{"compound": "OH⁻-mediated Si–Ge bond scission in the SiGe model cluster Si(OH)₃-Ge(GeH₃)₃ in water", "system": "3 further explicit waters, etchant at 1 mol/L, associative path", "method": "ωB97M-V/C-PCM//B3LYP-D4", "remark": "this method missed its lab check; ωB97M-V's barriers for Ge and SiGe are far above those from measured etch rates", "Δ‡G at 25 °C (greatest increase from the reactants or any preceding local minimum) [kJ/mol]": 49.4, "log10(k_Eyring/s⁻¹) per bond at 25 °C with 1 mol/L etchant": 4.1}